{"compound": "ordered Hf₀.₅Zr₀.₅O₂", "space_group": "Pc", "system": "pair made of a carbon dopant on an oxygen site and a tungsten dopant on a hafnium site, polar orthorhombic phase, Hf and Zr in alternate (001) planes, charge +1, spin 1/2, on the O site with 2 Hf and 1 Zr at a mean 2.11 Å, about C1 symmetry, nucleus: W with 1 C at 1.85 Å and 6 O at 1.99 to 2.28 Å, part of the defect, 1.85 Å from the atom with the most spin", "method": "DD-PBE0 on HSE06 geometries", "remark": "transition-metal guests' couplings missed their lab check; this charge is never the stable one; much of the isotropic part may be the PAW potential's error; the PAW potential made test molecules' isotropic parts too large; the orbital term is left out, and may be large; the isotropic part lacks core polarization", "¹⁸³W Fermi contact coupling a_iso [MHz]": -50.9}
{"compound": "baddeleyite-type hafnia", "system": "pair made of a tungsten dopant on a hafnium site and an yttrium dopant on a hafnium site, charge 0, spin 1/2, about C1 symmetry, nucleus: W with 7 O at 1.92 to 2.22 Å, part of the defect and with the most spin", "method": "DD-PBE0 on HSE06 geometries", "remark": "transition-metal guests' couplings missed their lab check; much of the isotropic part may be the PAW potential's error; the PAW potential made test molecules' isotropic parts too large; the orbital term is left out, and may be large; the isotropic part lacks core polarization", "¹⁸³W Fermi contact coupling a_iso [MHz]": -196}